Crystal  Space group  System  Theory  Remark  Result
ordered Sb2S1.5Te1.5  P2/m, #10  two-dimensional (2D) nanosheet, 2-layer  HSE06+D3(BJ)  -  valence band maximum below the vacuum level 5.12 eV
Heusler HfNi2Al  Fm-3m  neutral Al vacancy, 32-atom cell  DFT (LDA)  -  DOS within ~0.4 eV of E_F 0.645 states/eV per atom
Cr3Mo4  P6/mmm, #191  neutral Mo vacancy defect (15-fold site), Cr-rich case, periodic cell with 28 atoms  PET-OMat-S (machine-learned potential)  -  defect formation energy 3.52 eV
MgYSc  P4/nmm  -  DFT (PBEsol)  -  mean atomic volume 25.6 Å³ per atom
PtMn3  Pm-3m, #221  (111)-oriented surface, film 6.2 angstroms in thickness  hybrid DFT (HSE06)  doubtful  workfunction 4.42 eV
SnNb  Cmcm, #63  (010)-oriented surface, film 10.2 angstroms in thickness  MS-B86bl  -  DOS within ~0.2 eV of E_F 0.816 states/eV per atom
Sn2Ti2Sc2N  I4/mmm, #139  (001)-oriented surface, film 14.7 angstroms in thickness  DFT (r2SCAN)  -  DOS within ~0.2 eV of E_F 0.714 states/eV per atom
GaAl4Se7  Pmn21  neutral Al-on-Se antisite (site 1 of 4), 24-atom cell, from the pure elements  OFR2  doubtful: it includes the strain energy of another functional's geometry  defect formation energy 1.69 eV
AuRh3La2Sb4  P-4m2, #115  neutral Au on the Sb site (site 3 of 3), 30-atom host supercell  hybrid DFT (HSE06)  -  DOS within ~0.4 eV of E_F 0.384 states/eV per atom
Al6GaAs6Sb  R3m, #160  neutral Ga on the As site (site 6 of 6), 42-atom supercell, elemental reference states  PET-OMat-S (machine-learned potential)  -  defect formation energy 2.68 eV
ordered W0.5Mo0.5S0.5Te1.5  P2_1/m, #11  -  r²SCAN+rVV10  -  mean atomic volume 24.1 Å³ per atom
Al4B2As3Sb3  Cm, #8  -  hybrid DFT (HSE06)  -  computed largest gap near E_F 0.937 eV; computed E_gap (HOMO-LUMO) 0.937 eV
RhPt6Au  P4/mmm  neutral Pt vacancy (next to 8 Pt and 4 Rh), 32-atom cell, from the pure elements  DFT (r2SCAN)  -  defect formation energy 0.87 eV
Mg6Zn2Se5STe2  Fmm2  -  DFT (PBEsol)  -  ΔH_mix relative to Mg3ZnSe3Te (Pmm2) and Mg3ZnS3Te (Pmm2) -0.720 meV atom⁻¹
Ge2ZrF8  C2/m  sheet, 3 layers  vdW-DF2  -  harmonic average of the effective mass of holes over crystal directions 1.691 m0
PbSr4S5  I4/mmm, #139  O substituting for S (next to 6 Sr), substitution level 1/25  hybrid DFT (HSE06)  doubtful: it includes the strain energy of another functional's geometry  substitution energy E_sub 0.13 eV
V2LaSi2C  P4/mmm, #123  Al substituting for Si, substitution level 1/8  hybrid DFT (HSE06)  -  substitution energy E_sub 0.76 eV
FeRaLiF6  P312, #149  -  DFT (r2SCAN)  -  magnetization M 0.56 μB per atom
ZnAgAu2  R-3m, #166  (11-20)-oriented surface, film 8.6 angstroms in thickness  DFT (PBEsol)  -  surface energy 1.12 J m⁻²
MnNaRb2H6  P-3m1, #164  (11-20)-oriented surface, film 5.9 angstroms in thickness  hybrid DFT (HSE06)  -  computed energy band gap 1.81 eV
AlCoRu  F-43m, #216  neutral Al on the Ru site, 24-atom host supercell  DFT (PBEsol)  -  average nearest-neighbor outward relaxation at the defect site 0.064 Å; maximum change in position of a host atom 0.110 Å
NiIr3  P4/mmm, #123  neutral Ir vacancy defect (next to 12 Ir), 32-atom host supercell  DFT (PBEsol)  -  DOS within ~0.4 eV of E_F 1.225 states/eV per atom
Al8Ru3FeNi4La4  I-42m, #121  -  SevenNet-l3i5 (machine-learned potential)  -  ΔH_f -0.53 eV per atom
Nb2BGe  P6_3/mmc, #194  Ga substituting for Ge, substitution level 1/8  AM05  doubtful: it includes the strain energy of another functional's geometry  substitution energy E_sub 0.21 eV
Zr4Ag3AuZn8  Imm2  -  DFT (PBEsol)  -  DOS within ~0.4 eV of E_F 0.499 states/eV per atom; ΔH_mix relative to ZrAuZn2 (Cmcm) and ZrAgZn2 (Cmcm) 1.037 meV atom⁻¹
TiInAgCu2Se4  P-42m, #111  -  SCAN  -  mean atomic volume 25.1 Å³ per atom
CdBr2  R-3m, #166  -  HSE06+D3  -  conduction-band effective mass 0.29 m0
BeK4P2  R-3m, #166  (11-20)-oriented surface, film 13.8 angstroms in thickness  DFT (r2SCAN)  -  electron affinity 1.87 eV
MoTe2  P-6m2  -  hybrid DFT (HSE06)  doubtful  conduction-band effective mass 0.57 m0
Co11Ir3  P-6m2, #187  -  DFT (r2SCAN)  -  C13 144.2 GPa; C33 422.6 GPa; C44 88.19 GPa; largest on-site spin moment 2.070 Bohr magnetons; Hill-averaged Poisson ratio 0.322
In2Ni6N  P4/mmm, #123  neutral N self-interstitial, 36-atom supercell, elemental reference states  PET-MAD-S 1.6 (machine-learned potential)  -  defect formation energy 2.31 eV
Pd3AuSn  -  (001) film, about 9 Å thick (on the ordered crystal's own axes)  hybrid DFT (HSE06)  -  workfunction 4.88 eV